Simulation summary

We ran r2SCAN on boron diffusing interstitially in tetragonal Al₂Cu in I4/mcm (highest TS for [001] diffusion, B coordination: 4 Al + 2 Cu) and found that its nearest B–Al separation is 2.11 Å, its nearest B–Cu separation is 2.22 Å, its separation of the boron atom from the closest ideal B-neighboring aluminum lattice site is 1.73 Å and its site-to-site distance d for the B jump is 1.24 Å.
We ran r2SCAN on the Cu-B pair (Cu on Al's site and interstitial B) in Al in Fm-3m (108-site supercell, 4.41 Å apart, sharing 1 host neighbour, B beside 6 Al) and found that its nearest B–Al separation is 2.12 Å.